{"formula": "Ti2GaC MAX phase", "sg": "#194", "case": "ε_[0001] = +2.4%, uniaxial", "xc": "DFT-r2SCAN", "mean ε_trans [%]": -0.379}
{"formula": "corundum-type Ti2O3", "sg": "R-3c", "case": "+1.5% uniaxial strain along [1-100]", "xc": "DFT-r2SCAN", "mean ε_trans [%]": -0.496}
{"formula": "delta-GaSe", "case": "ε_[1-100] = +1.2%, uniaxial", "xc": "HSE06+D3", "mean ε_trans [%]": -0.159}
{"formula": "Nb3Co2NiSi3", "sg": "#156", "case": "ε_[0001] = +1%, uniaxial", "xc": "DFT-r2SCAN", "mean ε_trans [%]": -0.308}
{"formula": "Cu2ZnGaTe4", "sg": "#82", "case": "ε_[100] = -0.5%, uniaxial", "xc": "DFT-r2SCAN", "mean ε_trans [%]": 0.160}
{"formula": "InGaPSb", "sg": "R3m", "case": "-1.5% uniaxial strain along [11-20]", "xc": "DFT-r2SCAN", "mean ε_trans [%]": 0.349}
{"formula": "Ga2Al2NP3", "sg": "P3m1", "case": "-1.5% uniaxial strain along [0001]", "xc": "DFT-HSE06", "mean ε_trans [%]": 0.374}
{"formula": "CsGeO6Cl", "sg": "#149", "case": "ε_[11-20] = +1.6%, uniaxial", "xc": "DFT-HSE06", "mean ε_trans [%]": -0.417}
{"formula": "UNCl", "sg": "#129", "case": "ε_[001] = +1%, uniaxial", "xc": "DFT-PBEsol", "mean ε_trans [%]": -0.206}
{"formula": "MgCd2Hg2Te5", "sg": "#119", "case": "ε_[001] = -1%, uniaxial", "xc": "DFT-HSE06", "mean ε_trans [%]": 0.394}
{"formula": "Ni3Cu5", "sg": "#99", "case": "ε_[110] = +1%, uniaxial", "xc": "DFT-r2SCAN", "mean ε_trans [%]": -0.331}
{"formula": "LaY3Ag2", "sg": "#123", "case": "ε_[110] = +1.2%, uniaxial", "xc": "DFT-r2SCAN", "mean ε_trans [%]": -0.381}